DFT-PBEsol predicts that the band of the Si-O stretch of OH bonded to Hf and Si (one mode per cell) at the reacting site after the step O-H* + HfCl4 → O-HfCl3* + HCl on (101)-oriented alpha-cristobalite SiO2 with 4.9 Q3 Si-OH surface sites per nm² (lateral cell size 1.6 nm²) (remark: not checked against measurements; the product may have lower forms; less sure, as it couples to atoms that were held; rough, from few k-points) has an infrared intensity (per cell, summed over both in-plane directions) of 440 km/mol.